DFT results

- orthorhombic NaKCs₂Te₂ [Cmcm]: r²SCAN ΔE_f -1.18 eV/atom
- trigonal AlTa₂C [P-3m1]: r²SCAN ΔE_f -0.43 eV/atom
- orthorhombic NO₂Br [Pmmn]: r2SCAN+D4 ΔE_f -0.08 eV/atom
- cubic Tl₂SiF₆ [Fm-3m]: r²SCAN ΔE_f -2.87 eV/atom